Calculated properties

Q: What does BEEF-vdW on rev-vdW-DF2 geometries give for an ordered monolayer of the carboxylic acid C19H38O2 (R-COOH → RCOO* + H*, R = octadecyl, H* on a surface anion) on clean anatase TiO₂(101) surface (2.58 molecules per nm², 1 per cell) (remark: not checked against measurements)?
A: The reaction energy per molecule relative to the uncoated surface and gas-phase molecules (negative = favorable) is -2.11 eV.